DFT results

the Bethe-Salpeter equation (on r²SCAN's bands) gives orthorhombic SiSe$_{2}$ a singlet–triplet energy gap ΔE$_{ST}$ of 177.3 meV and a BSE binding energy of the lowest singlet exciton of 0.543 eV.

the Bethe-Salpeter equation (on r²SCAN's bands) gives RhK$_{3}$H$_{4}$F$_{10}$ [P$\bar{1}$] a singlet–triplet energy gap ΔE$_{ST}$ of 608.1 meV, a BSE binding energy of the lowest singlet exciton of 4.860 eV and an offset above S$_{1}$ of the lowest singlet exciton that is not optically dark of 3915 meV.